First-principles data

Within r²SCAN, Sr5Pt2Zn5 (C2/m) is found to have an atomic volume of 27.3 Å3/atom.
AmCmZr2O7 (Imma) was studied in r²SCAN, where its atomic volume equals 13.8 Å3/atom.
Within r²SCAN, PaRaO2N (P4/mmm, No. 123) is found to have an atomic volume of 17.7 Å3/atom.
Within r²SCAN, ZrSi64 (P-43m, No. 215) is found to have an atomic volume of 20.1 Å3/atom.
Within r²SCAN, AlZrMn2 (Fm-3m, No. 225) is found to have an atomic volume of 16.1 Å3/atom.
Within r²SCAN, InHf4SiC2 (P-6m2, No. 187) is found to have an atomic volume of 16.5 Å3/atom.
PbCd3C4O12 (R32, No. 155) was studied in r²SCAN, where its atomic volume equals 12.5 Å3/atom.
AlCr8V3 (P3m1, No. 156) was studied in r²SCAN, where its atomic volume equals 12.4 Å3/atom.